mBEEF gives Mo2ReS9TeW2 in #8 a DOS near EF (about ±0.4 eV) of 0.327 states/eV per atom, an electron spin polarization in an energy window around EF of 13.32 % and a highest spin moment of any atom of 0.506 μB. r2SCAN gives Lu substituting for Sr in SrCuSb in P63/mmc (12.5% Lu) a DOS near EF (about ±0.4 eV) of 0.334 states/eV per atom. HSE06 gives a neutral Pd vacancy (11-fold site) in MgPd5Ga in P4/mmm (28-atom cell) a DOS near EF (about ±0.4 eV) of 0.283 states/eV per atom. PBEsol predicts that Ge incorporated on the Sb sublattice in AsSbSe2Y4 in #10 (substituted fraction x = 1/4) has a DOS near EF (about ±0.4 eV) of 0.324 states/eV per atom.